formula, symmetry, case, method, remark, low-temperature effective formation energy at exact stoichiometry [eV]
cubic ScAl, Pm-3m, "added Sc atom, Al-site kick-out, with the displaced Al kept in the cell", RPBE + dilute-defect thermodynamics, not checked against measurements; may not be converged with the cell's size; may depend on the cell's size; it's magnetic in only some functionals, 3.74